| Formula | Space group | Case | Method | Remark | Result |
|---|---|---|---|---|---|
| BaMgIn2Ge | Imm2 | - | PET-OMat-S (machine-learned potential) | - | average volume per atom 28.4 Å³ per atom |
| HfZrSe2Te2 | C2/m | -2.4% (100) biaxial strain | rev-vdW-DF2 | - | DOS within ~0.2 eV of EF 0.189 states/eV per atom |
| ordered Ge0.125Si0.875 | Cm | - | GGA-PBEsol | without LO-TO splitting | highest optical phonon frequency at Γ 501 1/cm |
| CuAsS | P-3m1 | - | PBEsol+D3(BJ) | - | calculated VBM–CBM gap 0.00 eV |